DFT results

When In2Cr2TiS6 (C2/m, no. 12) is calculated with r²SCAN (remark: has imaginary modes), the minimum phonon frequency (negative if imaginary) is -25 1/cm. We ran r2SCAN+U on Ba2VO4 (I4/mmm, no. 139) (remark: has imaginary modes) and found that its minimum phonon frequency (negative if imaginary) is -49 1/cm, its maximum phonon wavenumber is 690 1/cm and its highest longitudinal-optic mode frequency at the Brillouin zone centre is 649 1/cm. We ran r2SCAN+rVV10 on C12H30Cl3CoN6 (R-3, no. 148) (remark: has imaginary modes) and found that its minimum phonon frequency (negative if imaginary) is -20 1/cm, its maximum phonon wavenumber is 3332 1/cm and its highest longitudinal-optic mode frequency at the Brillouin zone centre is 3332 1/cm. When Sr2InSbS5 (Cmc21) is calculated with r2SCAN+rVV10 (remark: has imaginary modes), the minimum phonon frequency (negative if imaginary) is -70 1/cm, the maximum phonon wavenumber is 363 1/cm and the highest longitudinal-optic mode frequency at the Brillouin zone centre is 362 1/cm. When Ce2NCl3 (Ibam) is calculated with r2SCAN+U (remark: has imaginary modes), the minimum phonon frequency (negative if imaginary) is -23 1/cm and the maximum phonon wavenumber is 572 1/cm. We ran r2SCAN+rVV10 on MnSb4SeS6 (C2/m, no. 12) (remark: has imaginary modes) and found that its minimum phonon frequency (negative if imaginary) is -48 1/cm, its maximum phonon wavenumber is 335 1/cm and its highest longitudinal-optic mode frequency at the Brillouin zone centre is 335 1/cm. When ZnMnIn2F6 (Fm-3m, no. 225) is calculated with r2SCAN+U (remark: has imaginary modes), the minimum phonon frequency (negative if imaginary) is -42 1/cm and the maximum phonon wavenumber is 475 1/cm. When Tl2PbMo2O8 (R-3m) is calculated with r²SCAN (remark: has imaginary modes), the minimum phonon frequency (negative if imaginary) is -87 1/cm, the maximum phonon wavenumber is 943 1/cm and the highest longitudinal-optic mode frequency at the Brillouin zone centre is 943 1/cm. When LiFeGe2O6 (C2/c, no. 15) is calculated with r2SCAN+U (remark: has imaginary modes), the minimum phonon frequency (negative if imaginary) is -85 1/cm, the maximum phonon wavenumber is 945 1/cm and the highest longitudinal-optic mode frequency at the Brillouin zone centre is 938 1/cm. When K6Si2OS6 (P21/c) is calculated with r2SCAN+rVV10 (remark: has imaginary modes), the minimum phonon frequency (negative if imaginary) is -36 1/cm, the maximum phonon wavenumber is 1094 1/cm and the highest longitudinal-optic mode frequency at the Brillouin zone centre is 1094 1/cm. When Ta2CN (P4/mmm, no. 123) is calculated with r²SCAN (remark: has imaginary modes), the minimum phonon frequency (negative if imaginary) is -78 1/cm and the maximum phonon wavenumber is 670 1/cm. We ran r²SCAN on CaZrGeO5 (C2/c, no. 15) (remark: has imaginary modes) and found that its minimum phonon frequency (negative if imaginary) is -55 1/cm and its maximum phonon wavenumber is 865 1/cm. When Ca3Sn2O7 (Cmcm, no. 63) is calculated with r²SCAN (remark: has imaginary modes), the minimum phonon frequency (negative if imaginary) is -139 1/cm, the maximum phonon wavenumber is 769 1/cm and the highest longitudinal-optic mode frequency at the Brillouin zone centre is 768 1/cm. When Sc2(SO4)3 (R-3c, no. 167) is calculated with r²SCAN (remark: has imaginary modes), the minimum phonon frequency (negative if imaginary) is -34 1/cm, the maximum phonon wavenumber is 1293 1/cm and the highest longitudinal-optic mode frequency at the Brillouin zone centre is 1293 1/cm. We ran r²SCAN on CaCuTeO5 (C2/c) (remark: has imaginary modes) and found that its minimum phonon frequency (negative if imaginary) is -55 1/cm and its maximum phonon wavenumber is 772 1/cm. When Co5GaS8 (F-43m, no. 216) is calculated with r²SCAN (remark: has imaginary modes), the minimum phonon frequency (negative if imaginary) is -35 1/cm.